First-principles data

Cu2HgSiTe3Se (Cm), self-trapped hole
functional: r2SCAN+rVV10
remark: no self-trapped carrier was found
stabilisation energy of the self-trapped state: 0.00 eV